First-principles data

formula, space group, case, theory, result
orthorhombic TiGeO4 (010), Cmmm, slab thickness = 9.6 Å, r2SCAN meta-GGA, nearest-neighbor distance averaged over all atoms 1.881 Å; slab thickness between the outermost nuclei 8.905 Å; shortest interatomic distance d_min 1.808 Å
CrCo2Si, Fm-3m, "Fe substituting for Cr, 1 in 8", r2SCAN meta-GGA, density of electronic states g(E) within roughly 0.4 eV on either side of the Fermi level 0.396 states/eV per atom; spin polarization around the Fermi energy 97.63 %; total spin moment per cell 34 Bohr magnetons; largest local magnetic moment (spin contribution) 2.925 Bohr magnetons
trigonal MgCdSSe (11-20), P3m1, slab thickness = 12.5 Å, MS2, IP 6.04 eV
L12 Ni3Pd (111), -, slab thickness = 6.3 Å, DFT (PBE), nearest-neighbor distance averaged over all atoms 2.517 Å; slab thickness between the outermost nuclei 4.305 Å; shortest interatomic distance d_min 2.493 Å
tetragonal FePt2Hg, P4/mmm, -, SevenNet-0 (machine-learned potential), mean atomic volume 16.2 Å³/atom
tetragonal Ba3Hf2SnO9, P4/mmm, "Y incorporated on the Ba sublattice (site 2 of 2), sublattice concentration 1/6", MACE-MPA-0 (machine-learned potential), substitution energy -0.20 eV
FePd, R-3m, "neutral Fe vacancy, 32-atom cell", DFT (PBE), mean outward relaxation of the nearest neighbours around the defect 0.001 Å; maximum host-atom displacement 0.059 Å
trigonal Ga3AlAs4 (11-20), P3m1, slab thickness = 8.1 Å, DFT (PBE), nearest-neighbor distance averaged over all atoms 2.461 Å; slab thickness between the outermost nuclei 6.548 Å; shortest interatomic distance d_min 2.430 Å
frankdicksonite (barium fluoride), -, "(111)-oriented surface, slab thickness = 18.0 Å", HSE06@PBE, IP 9.00 eV
tetragonal CuSnO2 (100), P4/nmm, slab thickness = 5.7 Å, DFT (PBE), density of electronic states g(E) within roughly 0.2 eV on either side of the Fermi level 0.388 states/eV per atom
rhombohedral MgCd2ZnO4, R3m, "neutral antisite Mg on the Cd sublattice (site 2 of 2), 32-atom simulation cell, with respect to the elemental phases", MACE-MPA-0+D3(BJ) (machine-learned potential), E_f -3.44 eV
tetragonal tungsten phosphide (110), I4_1md, slab thickness = 6.8 Å, PET-OMat-S (machine-learned potential), surface formation energy 1.88 J/m^2